Q: What does PBEsol give for Pb substituting for In (4-fold site) in SrPt2In2 in P-1 (1 in 12)?
A: The density of states within about 0.4 eV of the Fermi energy is 0.468 states/eV per atom.

Q: What does r2SCAN+D3(BJ) give for Rb4CdP2 (rubidium cadmium phosphide) in R-3m?
A: The conduction-band effective mass is 0.28 mₑ.

Q: What does HSE06 give for Pt5Cu6 in P1?
A: The density of states within about 0.4 eV of the Fermi energy is 0.426 states/eV per atom.

Task: estimate the OFR2 result for the (100) surface plane of La2Cu2O5 (lanthanum copper oxide) in C2/m (thickness t = 6.1 Å) (remark: doubtful).
Answer: E_vac − E_F 4.2 eV

Task: estimate the PBEsol result for the (010) surface plane of BaMnF4 (barium manganese fluoride) in Cmc2_1 (thickness t = 7.5 Å) (remark: not the ground state).
Answer: E_vac − E_VBM 4.1 eV

Q: What does mBEEF give for intermetallic Zr2Ag3(100) in P4/nmm (thickness t = 3.5 Å) (remark: doubtful: it includes the strain energy of another functional's geometry)?
A: The surface formation energy is 1.5 J/m2.

Task: estimate the LDA result for a (110) surface slab of intermetallic Sr2MgAu (≈8-Å-thick layer, indices in the ordered crystal's lattice basis).
Answer: E_vac − E_F 2.8 eV

Q: What does LDA give for intermetallic CuSn4 in P4/nbm?
A: The volume is 23 A^3/atom.

Q: What does HSE06 give for intermetallic Co2PdAu6 in C2/m?
A: The E_f is -0.1 eV/atom.

Q: What does PET-OMat-S (machine-learned potential) give for intermetallic PdIn3 in Cmcm?
A: The E_f is -0.3 eV/atom.

Q: What does PBEsol give for As substituting for P in Cu3P in P63cm (1 in 6)?
A: The substitutional energy is 0.6 eV.

Task: estimate the HSE06 result for a (100) surface slab of intermetallic NbMo2Al8 (~14 Å thick, indexed on the ordered crystal's axes, outermost Al replaced by Ti).
Answer: theoretical energy gap 0.0 eV

Q: What does PET-MAD-S 1.6 (machine-learned potential) give for As replacing Si (As_Si) (site 3 of 3) in PtPdSi (platinum palladium silicide) in Pm (1 of 12 replaced)?
A: The substitutional energy is 1.5 eV.

Q: What does r2SCAN give for Ge substituting for P (site 2 of 2) in La4P3Sb in Pmmm (1 in 12)?
A: The theoretical energy separation between the highest filled and lowest empty states is 0.000 eV.

Task: estimate the PBEsol result for S replacing O (S_O) (site 4 of 6) in Ca2AgTeO6 in P1 (1 of 18 replaced).
Answer: lattice constant a 5.457 angstrom, cell parameter along the b axis 5.785 angstrom, unit-cell parameter c 5.904 angstrom and relative change in mean atomic volume 4.135 %

Q: What does r2SCAN+SOC give for ScSeS(100) in P-1 (thickness t = 3.7 Å) (remark: doubtful: it includes the strain energy of another functional's geometry)?
A: The surface formation energy is 0.6 J/m2.

Task: estimate the PBEsol result for TiVMoCo in P4mm.
Answer: E_f -0.2 eV/atom

Task: estimate the PBEsol result for ordered Ta0.5Nb0.5Mo(110) in P4/mmm (thickness t = 9.0 Å).
Answer: surface formation energy 2.9 J/m2

Q: What does r2SCAN-L give for Ag replacing Pt (Ag_Pt) in PtCoO2 delafossite (1 of 7 replaced) (remark: doubtful: it includes the strain energy of another functional's geometry)?
A: The substitutional energy is 0.6 eV.

Q: What does HSE06 give for Br replacing I (Br_I) in KICl2 in R-3m (1 of 7 replaced) (remark: doubtful: it includes the strain energy of another functional's geometry)?
A: The substitutional energy is 0.3 eV.

Q: What does HSE06 give for Li11PbNb4O16 (lithium lead niobium oxide) in P2?
A: The theoretical energy separation between the highest filled and lowest empty states is 1.877 eV and the highest spin moment of any atom is 0.512 μB.

Q: What does PBEsol+DMFT give for the (100) surface plane of Mn2ZrGe2 (manganese zirconium germanide) in I4/mmm (thickness t = 7.5 Å)?
A: The highest long-lived on-site d-electron moment in the paramagnetic (PM) phase is 3.609 μB and the instantaneous d-shell moment (maximum over sites) is 3.737 μB.

Task: estimate the HSE06 result for Sc4SSe5 in C2/m (remark: doubtful: the average over energy may be far from the value at the Fermi level itself, and can even change the other way).
Answer: density of states within about 0.4 eV of the Fermi energy 0.027 states/eV per atom

Task: estimate the AM05 result for intermetallic Ba3Pd7In2(100) in C2/m (thickness t = 14.0 Å).
Answer: density of states within about 0.2 eV of the Fermi energy 0.488 states/eV per atom

Task: estimate the PBEsol result for B2 ErZn(110) in Pm-3m (thickness t = 9.9 Å).
Answer: spin polarization P close to the Fermi level -82.84 % and highest spin moment of any atom 2.484 μB

Q: What does HSE06 give for intermetallic BaCu in R-3m?
A: The density of states within about 0.2 eV of the Fermi energy is 0.515 states/eV per atom and the average v_F is 4.205 10⁵ m/s.

Q: What does r2SCAN+D4 give for B4CO4 in I-4?
A: The theoretical energy gap is 6.1 eV.

Task: estimate the PBEsol result for ordered Ta0.5Nb0.5Ge2 in C2/m.
Answer: bulk modulus 159 GPa

Q: What does SevenNet-0 (machine-learned potential) give for intermetallic Hf3Pd2In3(10-10) in P-62m (thickness t = 12.9 Å)?
A: The surface formation energy is 1.5 J/m2.

Task: estimate the r2SCAN result for Sr2Ca2MgZn3 in Fmmm.
Answer: density of states within about 0.4 eV of the Fermi energy 0.737 states/eV per atom and mixing energy relative to Sr4MgZn3 and Ca4MgZn3 in the I4/mmm structure 11.05 meV/atom

Task: estimate the EV93 result for Bi replacing Te (Bi_Te) in Cu4TiTe4 (copper titanium telluride) in I-42m (1 of 16 replaced).
Answer: theoretical largest eigenvalue gap in the neighborhood of the Fermi level 0.672 eV and theoretical energy separation between the highest filled and lowest empty states 0.000 eV

Experimentally, UB12 (Fm-3m) has a work function of 2.96 eV (298 K).
Task: estimate the PBEsol result for the (001) surface of UB12 in Fm-3m (3.7 Å film).
Answer: E_vac − E_F 5.0 eV